{"formula": "Br6Cs2Ta (0001) surface", "sg": "P-3m1, trigonal", "case": "18.8 Å film", "xc": "r2SCAN+SOC", "theoretical electronic band gap [eV]": 0.0}
{"formula": "Pt3Rh (11-20) surface", "sg": "R-3m, rhombohedral", "case": "6.9 Å film", "xc": "MACE-MPA-0 (machine-learned potential)", "surface energy [J/m²]": 2.1}
{"formula": "Ag2GaInY4", "sg": "R-3m, rhombohedral", "case": "neutral vacant Y site (Va(Y)) (14-fold site), 32-atom cell", "xc": "r2SCAN", "mean outward displacement of first-shell atoms from the defect site [Å]": -0.048, "greatest distance moved by any host atom [Å]": 0.418}
{"formula": "inverse spinel NiFe2O4", "sg": "Imma", "xc": "HSE06", "theoretical largest E_g near the Fermi energy [eV]": 2.348, "theoretical occupied-unoccupied gap [eV]": 2.348, "highest spin magnetic moment among all atomic sites [μ_B]": 4.212, "measured": "NiFe2O4 (inverse spinel, Fd-3m): ordered moment = 4.73 μB (for Fe, octahedral B site, neutron diffraction)"}
{"formula": "MoS6Te2W2Zr", "sg": "Imm2, orthorhombic", "xc": "r2SCAN+D3(BJ)", "ΔE_f [eV/atom]": -0.9}
{"formula": "O11SrTa4", "sg": "P6_322, hexagonal", "case": "Ir-on-Ta substitution (Ir(Ta)) (site 2 of 2), 1 in 8", "xc": "PBEsol", "net μ_spin per cell [μ_B]": 2, "highest spin magnetic moment among all atomic sites [μ_B]": 0.857}
{"formula": "Ga4NP2Sb (11-20) surface", "sg": "P3m1, trigonal", "case": "5.7 Å film", "xc": "PBEsol", "CBM depth below vacuum [eV]": 4.4}
{"formula": "β-NaFeO2-type zinc germanium dinitride (0 1 0) surface", "case": "9.6 Å film", "xc": "HSE06", "theoretical lowest direct band-gap energy E_dir [eV]": 2.916, "measured": "bulk ZnGeN2 (Pna21): band gap = 3.2 eV"}
{"formula": "Cd2Hg2SeTe3", "sg": "P-4m2, tetragonal", "xc": "HSE06", "theoretical largest E_g near the Fermi energy [eV]": 0.532, "theoretical occupied-unoccupied gap [eV]": 0.532}
{"formula": "Al2CoTi (11-20) surface", "sg": "R-3m, rhombohedral", "case": "5.5 Å film", "xc": "PBEsol", "net spin moment [μB per atom]": 0.2}
{"formula": "antimony arsenide (SbAs)", "sg": "Imm2, orthorhombic", "xc": "LDA", "remark": "doubtful", "electronic density of states near the Fermi level (within about 0.4 eV) [states/eV per atom]": 0.151}
{"formula": "Hf3S4Se2", "sg": "P31m, trigonal", "case": "two-dimensional structure, 1 layer", "xc": "vdW-DF3-opt2", "remark": "doubtful", "ionization potential [eV]": 6.2}